First-principles data

Hf4NO (P21/c, no. 14), (001)-oriented surface, 14.0 Å film by LDA → electronic DOS in a window of about ±0.2 eV centered on the Fermi energy 0.823 states/eV per atom
AlAg6, (101) film, about 9 Å thick ({771} on the underlying cubic axes), with Au for the outermost Ag by HSE06 (remark: doubtful) → electronic DOS in a window of about ±0.2 eV centered on the Fermi energy 0.264 states/eV per atom
AlCoRuHf (F-43m, no. 216), (110)-oriented surface, 8.6 Å film by PBEsol → electronic DOS in a window of about ±0.2 eV centered on the Fermi energy 0.570 states/eV per atom
orthorhombic nickel monogermanide, (100)-oriented surface, 10.6 Å film by rev-vdW-DF2 → electronic DOS in a window of about ±0.2 eV centered on the Fermi energy 0.454 states/eV per atom